Simulation summary

HSE06 predicts that LaCu2 in P6/mmm has a formation energy from the elements of -0.20 eV per atom.
r2SCAN predicts that NaGe3P3 in Pmc21 has a formation energy from the elements of -0.22 eV per atom.
r2SCAN+rVV10 predicts that CsYTe3O8 in R-3 has a formation energy from the elements of -1.88 eV per atom.
vdW-DF-cx predicts that As2O5 in P212121 has a formation energy from the elements of -1.17 eV per atom. As measured, it has a formation enthalpy of -924.9 kJ/mol.
BLYP gives CsSnI3 in Pnma (remark: it relaxed far from the starting structure) a formation energy from the elements of -0.99 eV per atom.
revTPSS gives RbTbSe2 in R-3m a formation energy from the elements of -1.82 eV per atom.
HSE06+D3 predicts that titanite (CaTiSiO5) in C2/c has a formation energy from the elements of -3.25 eV per atom. Experiment gives CaTiSiO5 (sphene) a formation enthalpy of -2603.3 kJ/mol (298 K).
vdW-DF3-opt2 predicts that K2SO4 in Pnma has a formation energy from the elements of -2.01 eV per atom. Experiment gives K2SO4 (Pnma) a formation enthalpy of -342.66 kcal/mol (II, 298 K).
HSE06+D3 gives AlB2-type TiB2 in P6/mmm a formation energy from the elements of -1.25 eV per atom. When it is measured, the formation enthalpy is -323.8 kJ/mol (298 K).
r2SCAN+D3 gives LiMgVO4 in Cmcm a formation energy from the elements of -2.76 eV per atom.
r2SCANh gives hexagonal MnPtGa a formation energy from the elements of -0.74 eV per atom.
r2SCAN gives Li2GeO3 in Cmc21 a formation energy from the elements of -2.12 eV per atom.
HSE06 gives Li3Al2 in R-3m a formation energy from the elements of -0.21 eV per atom.
r2SCAN+D4 gives BaTm2CuO5 in Pnma a formation energy from the elements of -3.11 eV per atom.
BEEF-vdW predicts that Ru2VGe in Fm-3m has a formation energy from the elements of -0.35 eV per atom.
PBE+D3 predicts that hexagonal CdSe has a formation energy from the elements of -0.56 eV per atom. In experiments on it, the formation enthalpy is -142.6 kJ/mol (α, 298.15 K, Knudsen/torsion effusion).